Calculated properties

When cubic HgTe (mercury telluride) (F-43m, No. 216) is calculated with r²SCAN+rVV10, the equilibrium crystal shape (ECS) elongation is 1, the particle flatness (Wulff model) is 1, the Wulff area fraction of the main facet family is 53 %, the average surface energy of the equilibrium crystal shape is 0.253 J m⁻², the energy of formation of a 5 nm nanocrystal is -0.091 eV atom⁻¹ and the Wulff shape sphericity Ψ is 0.93.